Q: What does r2SCAN give for TlO4Cl (space group F-43m) (+0.75% biaxial strain in the (110) plane) (remark: doubtful)?
A: The effective mass of electrons is 0.80 mₑ.

Task: estimate the PBE+U result for NaBiTi2O6 (space group P4/mmm) (remark: doubtful).
Answer: hole effective mass (harmonic mean over directions) 1.477 mₑ